Calculated properties

When aqueous-phase rupture of the Si–O linkage in Si(OH)3-OGe(OH)3, a cluster mimicking the oxide on SiGe, by the H2F3⁻ anion (3 additional explicit water molecules, 1 M etchant, associative mechanism) is calculated with r²SCAN-D4/SMD//B3LYP-D4 (remark: this method missed its lab check), the relative Gibbs energy of the pre-reactive complex (25 °C, separated reactants as zero) is -16.0 kJ mol⁻¹, the activation free energy from the separated reactants to the first transition state (Si–F bond formation) at 25 °C is 25.5 kJ mol⁻¹, the relative free energy ΔG of the adduct IM1 at 25 °C (separated reactants taken as zero) is 8.5 kJ mol⁻¹, the Gibbs free energy of the second intermediate (adduct) relative to the separated reactants at 25 °C is 6.2 kJ mol⁻¹ and the relative Gibbs energy of the post-reaction complex (25 °C, separated reactants as zero) is -22.3 kJ mol⁻¹.
We ran ωB97M-V/SMD//B3LYP-D4 on Si–N scission by HF(aq) at SiF2-NH in cyclo-SiF2NH(SiH2NH)3 (Si3N4 cluster model) (3 additional explicit water molecules, 1 M etchant, associative mechanism) (remark: this method missed its lab check) and found that its relative Gibbs energy of the pre-reactive complex (25 °C, separated reactants as zero) is 29.4 kJ mol⁻¹, its Gibbs free energy difference ΔG at 25 °C of transition state 1 (Si-F formation accompanied by H transfer) with respect to the sum of the isolated reactants is 36.6 kJ mol⁻¹, its relative free energy ΔG of the adduct IM1 at 25 °C (separated reactants taken as zero) is -4.0 kJ mol⁻¹, its Gibbs energy ΔG of transition state 2 (transfer of hydrogen) relative to the infinitely separated reactants at 25 °C is 13.0 kJ mol⁻¹, its Gibbs free energy of the second intermediate (adduct) relative to the separated reactants at 25 °C is -13.8 kJ mol⁻¹ and its free energy of the Si–O bond-forming transition state TS3 relative to the isolated reactants at 25 °C is 11.1 kJ mol⁻¹.
When the aqueous cleavage of the Si-O bond of Si-OH at a corner of the cube Si8O12, whose other corners bear H (a cluster model of SiO2) by water (associative mechanism, in pure water, 3 extra water molecules treated explicitly) is calculated with PBE0-D3(BJ)/SMD//B3LYP-D4 (remark: this method missed its lab check), the relative Gibbs energy of the pre-reactive complex (25 °C, separated reactants as zero) is 11.6 kJ mol⁻¹, the activation free energy from the separated reactants to the first transition state (Si–O bond formation) at 25 °C is 60.5 kJ mol⁻¹, the relative free energy ΔG of the adduct IM1 at 25 °C (separated reactants taken as zero) is 57.3 kJ mol⁻¹, the Gibbs free energy of the second intermediate (adduct) relative to the separated reactants at 25 °C is 91.8 kJ mol⁻¹, the Gibbs energy of the third reaction intermediate (adduct) minus the summed Gibbs energies of the individual reactants at 25 °C is 55.0 kJ mol⁻¹ and the TS4 Gibbs energy ΔG referenced to the separate reactants at 25 °C (Si–O bond rupture) is 61.9 kJ mol⁻¹.
When the Si–Si bond-breaking reaction between water and Si(OH)3-Si(SiH3)(GeH3)2 (a cluster representing SiGe) under aqueous conditions (associative mechanism, in pure water, 3 extra water molecules treated explicitly) is calculated with ωB97M-V/C-PCM//B3LYP-D4 (remark: this method missed its lab check), the relative Gibbs energy of the pre-reactive complex (25 °C, separated reactants as zero) is 17.1 kJ mol⁻¹, the activation free energy from the separated reactants to the first transition state (Si–O bond formation) at 25 °C is 57.3 kJ mol⁻¹, the relative free energy ΔG of the adduct IM1 at 25 °C (separated reactants taken as zero) is 62.8 kJ mol⁻¹, the ΔG‡ measured from the separated reactants at 25 °C (TS2: Si–Si scission and H transfer) is 86.4 kJ mol⁻¹, the G(INT2) − G(separated reactants) at 25 °C (bond broken, new group on the center) is 55.5 kJ mol⁻¹ and the relative Gibbs energy of the post-reaction complex (25 °C, separated reactants as zero) is -72.5 kJ mol⁻¹.
When H3O⁺-assisted Si–O scission of Si(NH2)2(OH)-OSiH3 (SiON cluster model) by H3PO4 in water (associative reaction path, 1 M etchant as a preformed complex, 3 added explicit waters) is calculated with LC-ωPBE-D3(BJ)/SMD//B3LYP-D4 (remark: this method missed its lab check), the relative Gibbs energy of the pre-reactive complex (25 °C, separated reactants as zero) is -19.0 kJ mol⁻¹, the Gibbs free energy difference ΔG at 25 °C of transition state 1 (Si-O formation accompanied by H transfer) with respect to the sum of the isolated reactants is -11.5 kJ mol⁻¹, the relative free energy ΔG of the adduct IM1 at 25 °C (separated reactants taken as zero) is -41.8 kJ mol⁻¹, the Gibbs energy ΔG of transition state 2 (transfer of hydrogen) relative to the infinitely separated reactants at 25 °C is -20.4 kJ mol⁻¹, the Gibbs free energy of the second intermediate (adduct) relative to the separated reactants at 25 °C is -27.2 kJ mol⁻¹ and the ΔG(separated reactants → H-transfer TS3) at 25 °C is -16.8 kJ mol⁻¹.
When H2O2/HCl oxidation of the Si-Si bond in SiH(OSiH3)2-SiH3, a cluster model of the native oxide on silicon, in water (3 additional explicit water molecules, 1 M preassociated etchant, single-step oxidation) is calculated with r²SCAN-D4/SMD//B3LYP-D4 (remark: this method missed its lab check), the relative Gibbs energy of the pre-reactive complex (25 °C, separated reactants as zero) is 37.9 kJ mol⁻¹, the Gibbs energy of the transition state relative to the separated reactants (2 Si-O bonds form, Si-Si breaks, O-O breaks and 3 H transfers, 25 °C) is 78.3 kJ mol⁻¹ and the relative Gibbs energy of the post-reaction complex (25 °C, separated reactants as zero) is -513.9 kJ mol⁻¹.
We ran ωB97M-V/SMD//B3LYP-D4 on the aqueous cleavage of the Si-H bond of Si(OSiH3)(SiH3)2-H (a cluster model of silicon's native oxide) by acid hydrolysis with H3O⁺ (1 M etchant, +3 explicit H2O, direct reaction, no adduct formed) (remark: this method missed its lab check; probably too high, as the hydronium must stay beside the bond) and found that its relative Gibbs energy of the pre-reactive complex (25 °C, separated reactants as zero) is 42.8 kJ mol⁻¹ and its relative Gibbs energy of the post-reaction complex (25 °C, separated reactants as zero) is -23.7 kJ mol⁻¹.
We ran PBE0-D3(BJ)/SMD//B3LYP-D4 on scission of the hafnium–oxygen bond of Hf(OH)3-OY(OH)2(H2O), a cluster model of doped or mixed HfO2, by H3PO4 in water (with 3 extra explicit water molecules and 1 M etchant, route where the new group first attaches to the metal) (remark: this method missed its lab check; includes the metal's uptake of water; the metal may hold too few waters; forms with a further bridge, which can be much lower, were left out) and found that its relative Gibbs energy of the pre-reactive complex (25 °C, separated reactants as zero) is -141.5 kJ mol⁻¹, its activation free energy from the separated reactants to the first transition state (Hf–O bond formation) at 25 °C is -113.6 kJ mol⁻¹, its free-energy difference at 25 °C (first intermediate, with the bond intact and a non-water entering group attached to the metal, minus separated reactants) is -165.5 kJ mol⁻¹, its relative Gibbs energy ΔG of INT2 (bond uncleaved, incoming non-water group bound to the metal, 25 °C, separated reactants as zero) is -145.2 kJ mol⁻¹, its G(TS3, Hf-O breaking) − ΣG(isolated reactants) at 25 °C is -129.7 kJ mol⁻¹ and its relative Gibbs energy of the post-reaction complex (25 °C, separated reactants as zero) is -144.6 kJ mol⁻¹.
When HF/H3PO4 etching of the Si–O bond of Si(OH)2–O in the cyclic cluster Si(OH)2O(SiH2O)2 modelling strained SiO2, in aqueous solution (associative reaction path, 1 M etchant as a preformed complex, 3 added explicit waters) is calculated with LC-ωPBE-D3(BJ)/SMD//B3LYP-D4 (remark: this method missed its lab check), the relative Gibbs energy of the pre-reactive complex (25 °C, separated reactants as zero) is 29.0 kJ mol⁻¹, the activation free energy from the separated reactants to the first transition state (Si–F bond formation) at 25 °C is 52.1 kJ mol⁻¹, the ΔG of the adduct intermediate with respect to the separate reactants at 25 °C is 32.4 kJ mol⁻¹, the ΔG(TS2, Si–O cleavage + H transfer) vs. separated reactants at 25 °C is 41.1 kJ mol⁻¹ and the relative Gibbs energy of the post-reaction complex (25 °C, separated reactants as zero) is -5.0 kJ mol⁻¹.
When aqueous Si–Si hydrolysis of the silicon model cluster Si(SiH3)F2–SiH3 (associative mechanism, in pure water, 4 extra water molecules treated explicitly) is calculated with ωB97M-V/SMD//B3LYP-D4 (remark: this method missed its lab check), the relative Gibbs energy of the pre-reactive complex (25 °C, separated reactants as zero) is 23.8 kJ mol⁻¹, the Gibbs free energy difference ΔG at 25 °C of transition state 1 (Si-O formation accompanied by H transfer) with respect to the sum of the isolated reactants is 40.2 kJ mol⁻¹, the ΔG of the adduct intermediate with respect to the separate reactants at 25 °C is 26.7 kJ mol⁻¹, the ΔG‡ measured from the separated reactants at 25 °C (TS2: Si–Si scission and H transfer) is 74.0 kJ mol⁻¹ and the relative Gibbs energy of the post-reaction complex (25 °C, separated reactants as zero) is -103.6 kJ mol⁻¹.
When low-k OSG Si-O scission by OH⁻(aq) with N(CH3)4⁺(aq) (cluster model Si(CH3)(OH)2-OSi(OH)3) (associative reaction path, 1 M etchant as a preformed complex, 3 added explicit waters) is calculated with LC-ωPBE-D3(BJ)/SMD//B3LYP-D4 (remark: this method missed its lab check), the relative Gibbs energy of the pre-reactive complex (25 °C, separated reactants as zero) is -30.2 kJ mol⁻¹, the activation free energy from the separated reactants to the first transition state (Si–O bond formation) at 25 °C is 34.1 kJ mol⁻¹, the ΔG of the adduct intermediate with respect to the separate reactants at 25 °C is 18.3 kJ mol⁻¹, the free energy of the second transition state (Si–O bond breaking) relative to the isolated reactants at 25 °C is 41.1 kJ mol⁻¹ and the relative Gibbs energy of the post-reaction complex (25 °C, separated reactants as zero) is -15.2 kJ mol⁻¹.
When the aqueous cleavage of the B-O bond of B(OH)2-OSi(OH)3 (a cluster model of borosilicate glass) by water (1 further explicit water, in pure water, associative path) is calculated with DLPNO-CCSD(T)/CBS//B3LYP-D4 plus ωB97M-V/SMD solvation (remark: this method missed its lab check), the relative Gibbs energy of the pre-reactive complex (25 °C, separated reactants as zero) is 14.4 kJ mol⁻¹, the activation free energy from the separated reactants to the first transition state (B–O bond formation) at 25 °C is 45.4 kJ mol⁻¹, the ΔG of the adduct intermediate with respect to the separate reactants at 25 °C is 44.6 kJ mol⁻¹, the ΔG(separated reactants → TS2) for B–O bond cleavage with 2 transfers of H at 25 °C is 91.8 kJ mol⁻¹ and the relative Gibbs energy of the post-reaction complex (25 °C, separated reactants as zero) is 18.9 kJ mol⁻¹.
We ran PBE0-D3(BJ)/SMD//B3LYP-D4 on the aqueous reaction Si(NH2)(OH)2-N(SiH3)2 + H2PO4⁻ (Si–N scission, SiN_x cluster model) (3 additional explicit water molecules, 1 M etchant, associative mechanism) (remark: this method missed its lab check) and found that its relative Gibbs energy of the pre-reactive complex (25 °C, separated reactants as zero) is -3.4 kJ mol⁻¹, its activation free energy from the separated reactants to the first transition state (Si–O bond formation) at 25 °C is 20.2 kJ mol⁻¹, its relative free energy ΔG of the adduct IM1 at 25 °C (separated reactants taken as zero) is -15.9 kJ mol⁻¹, its Gibbs energy ΔG of transition state 2 (transfer of hydrogen) relative to the infinitely separated reactants at 25 °C is 11.0 kJ mol⁻¹, its Gibbs free energy of the second intermediate (adduct) relative to the separated reactants at 25 °C is 13.3 kJ mol⁻¹ and its G(TS3, Si-N breaking) − ΣG(isolated reactants) at 25 °C is 20.6 kJ mol⁻¹.
When the hydrolysis of the Ge-Ge bond in GeH2(GeH3)-GeH3 (a cluster model of germanium) in aqueous solution (no further explicit waters, etchant at 1 mol/L, direct path with no adduct) is calculated with LC-ωPBE-D3(BJ)/SMD//B3LYP-D4 (remark: this method missed its lab check), the relative Gibbs energy of the pre-reactive complex (25 °C, separated reactants as zero) is 10.9 kJ mol⁻¹, the relative free energy of the transition state with respect to the separated reactants, Ge-O forms, Ge-Ge breaks and H transfers, 25 °C is 218.2 kJ mol⁻¹ and the relative Gibbs energy of the post-reaction complex (25 °C, separated reactants as zero) is 34.0 kJ mol⁻¹.
We ran PBE0-D3(BJ)/SMD//B3LYP-D4 on the aqueous cleavage of the Si-N bond of Si(NH2)2F-N(SiH3)2 (a cluster model of silicon nitride) by the HO2⁻ anion with its O-O bond intact (3 additional explicit water molecules, 1 M etchant, associative mechanism) (remark: this method missed its lab check) and found that its relative Gibbs energy of the pre-reactive complex (25 °C, separated reactants as zero) is 12.5 kJ mol⁻¹, its Gibbs free energy difference ΔG at 25 °C of transition state 1 (Si-O formation accompanied by H transfer) with respect to the sum of the isolated reactants is 40.3 kJ mol⁻¹, its relative free energy ΔG of the adduct IM1 at 25 °C (separated reactants taken as zero) is -7.9 kJ mol⁻¹, its Gibbs energy ΔG of transition state 2 (transfer of hydrogen) relative to the infinitely separated reactants at 25 °C is -1.1 kJ mol⁻¹, its Gibbs free energy of the second intermediate (adduct) relative to the separated reactants at 25 °C is -6.0 kJ mol⁻¹ and its TS3 free energy relative to infinitely separated reactants (Si–O bond-forming step with 2 H transfers, T = 25 °C) is 36.0 kJ mol⁻¹.
When the aqueous cleavage of the Si-N bond of Si(NH2)2(OH)-NHSiH3 (a cluster model of silicon nitride) by F⁻ (no further explicit waters, etchant at 1 mol/L, associative path) is calculated with LC-ωPBE-D3(BJ)/SMD//B3LYP-D4 (remark: this method missed its lab check; with so few waters the separated reactants lie too high, so the etchant seems too reactive), the relative Gibbs energy of the pre-reactive complex (25 °C, separated reactants as zero) is -22.7 kJ mol⁻¹, the activation free energy from the separated reactants to the first transition state (Si–F bond formation) at 25 °C is 16.5 kJ mol⁻¹, the ΔG of the adduct intermediate with respect to the separate reactants at 25 °C is -16.4 kJ mol⁻¹, the ΔG(TS2, Si–N cleavage + H transfer) vs. separated reactants at 25 °C is 60.5 kJ mol⁻¹ and the relative Gibbs energy of the post-reaction complex (25 °C, separated reactants as zero) is -25.0 kJ mol⁻¹.